compound	space group	theory	remark	computed band gap [eV]
rhombohedral RhTlNa2Cl6	R3	hybrid DFT (HSE06)	-	3.0
orthorhombic ZrHfAs2Te2	Imm2	hybrid DFT (HSE06)	-	0.0
monoclinic C8H16	P21/c	hybrid DFT (HSE06)	-	7.8
SrMnGa3	I-4m2	DFT (r2SCAN)	-	0.0
triclinic C28H22CuN4O6	P-1	hybrid DFT (HSE06)	-	2.5
monoclinic HfDy2Li2S6	C2/m	DFT (r2SCAN)	4f levels left out	2.1
hexagonal ZnBaSi	P63/mmc	DFT (r2SCAN)	-	0.0
trigonal SnDyRbCl6	P312	hybrid DFT (HSE06)	4f levels left out	4.8
orthorhombic Ga8Pd3Sr3	Immm	DFT (r2SCAN)	-	0.0
orthorhombic La3Li4Ge4	Immm	DFT (r2SCAN)	-	0.0
monoclinic AlFeSb6	C2/m	hybrid DFT (HSE06)	-	0.0
Cs6HCl3F2	C2/m	hybrid DFT (HSE06)	-	4.7
orthorhombic W2Nb	Fmmm	DFT (r2SCAN)	-	0.0
triclinic TiCaS3	P1	hybrid DFT (HSE06)	-	1.7
hexagonal Cr3Zn2O8	P63mc	hybrid DFT (HSE06)	-	1.9
tetragonal BeLi2I4	I-42m	hybrid DFT (HSE06)	-	5.3